Simulation summary

Within AM05, ZrNiSn (P63mc) is found to have an electronic density of states near the Fermi level (within about 0.2 eV) of 0.258 states/eV per atom.

Within SCAN, MnPtO3 (R-3) is found to have a theoretical band gap E$_{g}$ of 1.35 eV.

Within r²SCAN, NaRhTe$_{2}$ (P-3m1) is found to have a theoretical E$_{g}$^dir of 0.781 eV.

Within MACE-MPA-0 (machine-learned potential), Hf3Pd2Zn (P4mm) is found to have a lowest q = 0 optical phonon frequency ν$_{opt}$ (minus sign if imaginary) of 58.63 cm⁻¹.

Within HSE, HfTiZrPd (P4mm) is found to have an electronic density of states near the Fermi level (within about 0.2 eV) of 0.692 states/eV per atom and a mean Fermi speed of 3.526 10⁵ m/s.

Within LAK, ScRu$_{3}$C (Pm-3m) is found to have an electronic density of states near the Fermi level (within about 0.2 eV) of 0.453 states/eV per atom.

PbO (I4/m) was studied in HSE, where its theoretical band gap E$_{g}$ equals 2.30 eV. Experiment gives PbO (phase not stated) a band gap of 2.8 eV.

Within PBEsol+D3, MgZn5Te6 (Pmm2) is found to have a hole conductivity effective mass (directional harmonic mean) of 0.209 mₑ.